Simulation summary

Formula  Symmetry  System  Method  Remark  Result  observed
hcp Co  -  -  MS2  -  density of electronic states g(E) within roughly 0.2 eV on either side of the Fermi level 0.821 states/eV per atom; spin polarization near E_F -66.94 %; maximum atom-resolved spin moment 1.776 Bohr magnetons  ordered moment 1.72 μB (for Co, 0 K, neutron diffraction)
Li2TaNbP2F2  P-6m2, No. 187  -  SevenNet-0 (machine-learned potential)  -  minimum optical phonon frequency ω_min at the Γ point (imaginary modes negative) -88.66 cm⁻¹  -
GeSi9  Cm  +2% uniaxial strain along [010], other dimensions held  GFN1-xTB (tight binding)  -  calculated band gap E_g 0.41 eV  -
alpha-GeTe  R3m  -  DFT-PBEsol  doubtful: the gap is so narrow that the bands may be inverted  electron effective mass 0.11 m0  -
Th2AlAu3  P-6m2, No. 187  -  MACE-MPA-0 (machine-learned potential)  -  bulk elastic modulus 101 GPa  -
BC8 C  -  -  non-SCC DFTB (tight binding)  -  bulk elastic modulus 355 GPa  C (diamond, Fd-3m): bulk modulus 442 GPa (isothermal)
ordered CdSe0.4Te0.6  I-4m2, No. 119  -  Stillinger-Weber (force field)  -  minimum optical phonon frequency ω_min at the Γ point (imaginary modes negative) 43.63 cm⁻¹  -
Pd3Cu  Cmmm, No. 65  -1.6% biaxial strain in the (001) plane  PET-OMAD-S (machine-learned potential)  -  volume 13.6 A^3/atom  -